SnGe₂SeTe₂ (No. 156), point defect S_Te (3-fold site), 1 of 8 replaced; revTPSS (remark: doubtful: it includes the strain energy of another functional's geometry); substitutional energy -0.14 eV
Pb4SnSe5 (I4/mmm), (100) surface, 6.4 Å film; GGA-PBE (remark: doubtful: it includes the strain energy of another functional's geometry); surface energy σ 0.52 J m⁻²
GaAl₄As₅ (No. 8), (010) facet, slab thickness = 4.0 Å; HSE06@PBE; computed E_gap 2.58 eV
Ga₂Al₂As₃Sb (No. 160), point defect Va_As× (site 3 of 3), 32-atom supercell, elemental reference states; GGA-PBEsol (remark: doubtful: it includes the strain energy of another functional's geometry); E_form 3.06 eV
Ga₂NAs (No. 160), (112̄0) facet, slab thickness = 7.3 Å; GGA-PBE; surface energy σ 0.16 J m⁻²
Hg3S2Te (P3m1); LDA; average volume per atom 27.5 Å3/atom
Al2AsSb (R3m); mBJ; computed largest spacing between adjacent energy levels near the Fermi level 1.029 eV; computed energy gap between occupied and unoccupied states 1.029 eV
L12 Ni₃Mn (No. 221); revPBE; magnetic moment 1.13 μ_B/atom [measured: saturation moment per atom 1.1 μB (Cu3Au type, 0 K, ordered state)]